First-principles data

We ran transition-state theory on optB88-vdW//r2SCAN+rVV10 on tetrakis(dimethylamido)hafnium adsorbed on a full inhibitor layer of (3-aminopropyl)triethoxysilane (bound by APTES + H* → SiC7H18NO2* + C2H6O; 1.4 per nm²) on OH-terminated amorphous SiO2 (4.1 OH nm⁻²) (slab cell with a surface area of 1.45 nm²) (remark: not checked against measurements; one patch of a glass that a learned potential made; the slab has a lower form; with estimated vibrations) and found that its Arrhenius activation energy Ea,des for desorption of the intact molecule, T = 250 °C is 0.85 eV, its log10 of the molecular desorption rate constant in s⁻¹ at 150 °C is 8.9, its log10 of the molecular desorption rate constant in s⁻¹ at 250 °C is 10.9 and its log10 of the molecular desorption rate constant in s⁻¹ at 350 °C is 12.2.
When Mo(CO)6 adsorbed on a full inhibitor layer of N,N-dimethylaniline (bound by PhNMe2 → C8H10N* + ½ H2; 2.0 per nm²), less one molecule per cell, on bare W(110) (1.48 nm² cell) is calculated with transition-state theory on rev-vdW-DF2//r2SCAN+rVV10 (remark: not checked against measurements; the adsorbed molecule has taken so much charge that it has all but reacted; with estimated vibrations), the Arrhenius activation energy Ea,des for desorption of the intact molecule, T = 250 °C is 4.75 eV, the log10 of the molecular desorption rate constant in s⁻¹ at 150 °C is -37.0, the log10 of the molecular desorption rate constant in s⁻¹ at 250 °C is -26.2 and the log10 of the molecular desorption rate constant in s⁻¹ at 350 °C is -18.9.
We ran transition-state theory on rev-vdW-DF2//r2SCAN+rVV10 on MoO2Cl2 adsorbed on a full inhibitor layer of methanethiol (bound by MeSH + OH* → CH3S* + H2O; 4.5 per nm²) on OH-terminated amorphous Al2O3 (7.2 OH nm⁻²) (slab cell with a surface area of 1.11 nm²) (remark: not checked against measurements; one patch of a glass that a learned potential made; the slab has a lower form; with estimated vibrations) and found that its Arrhenius activation energy Ea,des for desorption of the intact molecule, T = 400 °C is 0.84 eV, its log10 of the molecular desorption rate constant in s⁻¹ at 250 °C is 9.2, its log10 of the molecular desorption rate constant in s⁻¹ at 400 °C is 11.0 and its log10 of the molecular desorption rate constant in s⁻¹ at 550 °C is 12.1.
When BCl3 adsorbed on OH-terminated amorphous HfO2 (6.7 OH nm⁻²) (slab cell with a surface area of 1.19 nm²) is calculated with transition-state theory on HSE06-D3(BJ)//r2SCAN+rVV10 (remark: not checked against measurements; includes a surface proton's move; one patch of a glass that a learned potential made), the Arrhenius activation energy Ea,des for desorption of the intact molecule, T = 250 °C is 2.32 eV, the log10 of the molecular desorption rate constant in s⁻¹ at 150 °C is -10.3, the log10 of the molecular desorption rate constant in s⁻¹ at 250 °C is -5.0, the log10 of the molecular desorption rate constant in s⁻¹ at 350 °C is -1.4 and the log10 of the molecular desorption rate constant in s⁻¹ at 450 °C is 1.1.
When (2,4-dimethylpentadienyl)(ethylcyclopentadienyl)ruthenium adsorbed on a full inhibitor layer of 3-hexyne (bound by hexyne → C6H9* + ½ H2; 2.8 per nm²), less one molecule per cell, on TiN(100) (clean surface) (slab cell with a surface area of 1.78 nm²) is calculated with transition-state theory on r2SCAN+rVV10 (remark: not checked against measurements; its electronic state is in doubt; with estimated vibrations), the Arrhenius activation energy Ea,des for desorption of the intact molecule, T = 250 °C is 0.89 eV, the log10 of the attempt frequency for molecular desorption in s⁻¹ at 250 °C is 18.9, the log10 of the molecular desorption rate constant in s⁻¹ at 150 °C is 8.3, the log10 of the molecular desorption rate constant in s⁻¹ at 250 °C is 10.4 and the log10 of the molecular desorption rate constant in s⁻¹ at 350 °C is 11.7.
When bis(cyclopentadienyl)cobalt adsorbed on a full inhibitor layer of acetic acid (bound by AcOH → C2H3O2* + ½ H2; 6.7 per nm²), less one molecule per cell, on bare copper(111) (slab cell with a surface area of 1.48 nm²) is calculated with transition-state theory on rev-vdW-DF2//r2SCAN+rVV10 (remark: not checked against measurements; with estimated vibrations), the Arrhenius activation energy Ea,des for desorption of the intact molecule, T = 250 °C is 0.59 eV, the log10 of the molecular desorption rate constant in s⁻¹ at 150 °C is 9.4, the log10 of the molecular desorption rate constant in s⁻¹ at 250 °C is 10.8 and the log10 of the molecular desorption rate constant in s⁻¹ at 350 °C is 11.7.
We ran transition-state theory on ωB97M-V//r2SCAN+rVV10 on bis(2,4-dimethylpentadienyl)ruthenium adsorbed on a full inhibitor layer of acetic acid (bound by AcOH + NH2* → C2H3O2* + NH3; 4.3 per nm²), less one molecule per cell, on amorphous Si3N4 with 4.3×10¹⁴ cm⁻² NH2 and 4.3×10¹⁴ cm⁻² NH (slab cell with a surface area of 1.16 nm²) (remark: not checked against measurements; one patch of a glass that a learned potential made; the slab has a lower form; with estimated vibrations) and found that its Arrhenius activation energy Ea,des for desorption of the intact molecule, T = 250 °C is 0.95 eV, its log10 of the molecular desorption rate constant in s⁻¹ at 150 °C is 7.6, its log10 of the molecular desorption rate constant in s⁻¹ at 250 °C is 9.8 and its log10 of the molecular desorption rate constant in s⁻¹ at 350 °C is 11.2.
We ran transition-state theory on optB88-vdW//r2SCAN+rVV10 on MoCl5 adsorbed on AlN(0001) with 3/4 ML NH2 and 1/4 ML NH3 on the top-layer Al atoms (slab cell with a surface area of 1.00 nm²) (remark: not checked against measurements; includes a surface proton's move; the polar slab has an unscreened field) and found that its Arrhenius activation energy Ea,des for desorption of the intact molecule, T = 250 °C is 1.14 eV, its log10 of the molecular desorption rate constant in s⁻¹ at 150 °C is 6.0, its log10 of the molecular desorption rate constant in s⁻¹ at 250 °C is 8.6, its log10 of the molecular desorption rate constant in s⁻¹ at 350 °C is 10.3 and its log10 of the molecular desorption rate constant in s⁻¹ at 450 °C is 11.6.
When (cyclopentadienyl)tris(dimethylamido)hafnium adsorbed on a full inhibitor layer of acetylacetone (enol) (bound by Hacac → C5H7O2* + ½ H2; 2.5 per nm²), less one molecule per cell, on bare ruthenium(0001) (slab cell with a surface area of 1.57 nm²) is calculated with transition-state theory on optB88-vdW//r2SCAN+rVV10 (remark: not checked against measurements; with estimated vibrations), the Arrhenius activation energy Ea,des for desorption of the intact molecule, T = 250 °C is 1.13 eV, the log10 of the molecular desorption rate constant in s⁻¹ at 150 °C is 5.6, the log10 of the molecular desorption rate constant in s⁻¹ at 250 °C is 8.2 and the log10 of the molecular desorption rate constant in s⁻¹ at 350 °C is 9.9.
We ran transition-state theory on r2SCAN+rVV10 on bis(cyclopentadienyl)cobalt adsorbed on a full inhibitor layer of acetylacetone (enol) (bound by Hacac → C5H7O2* + ½ H2; 2.7 per nm²) on bare cobalt(0001) (slab cell with a surface area of 1.47 nm²) (remark: not checked against measurements; with estimated vibrations) and found that its Arrhenius activation energy Ea,des for desorption of the intact molecule, T = 250 °C is 0.51 eV, its log10 of the attempt frequency for molecular desorption in s⁻¹ at 250 °C is 16.5, its log10 of the molecular desorption rate constant in s⁻¹ at 150 °C is 10.3, its log10 of the molecular desorption rate constant in s⁻¹ at 250 °C is 11.5 and its log10 of the molecular desorption rate constant in s⁻¹ at 350 °C is 12.3.
When MoO2Cl2 adsorbed on a full inhibitor layer of butanethiol (bound by BuSH + OH* → C4H9S* + H2O; 3.1 per nm²) on OH-terminated amorphous Ta2O5 (4.7 OH nm⁻²) (slab cell with a surface area of 1.27 nm²) is calculated with transition-state theory on HSE06-D3(BJ)//r2SCAN+rVV10 (remark: not checked against measurements; one patch of a glass that a learned potential made; the slab has a lower form; with estimated vibrations), the Arrhenius activation energy Ea,des for desorption of the intact molecule, T = 400 °C is 1.12 eV, the log10 of the molecular desorption rate constant in s⁻¹ at 250 °C is 8.0, the log10 of the molecular desorption rate constant in s⁻¹ at 400 °C is 10.4 and the log10 of the molecular desorption rate constant in s⁻¹ at 550 °C is 12.0.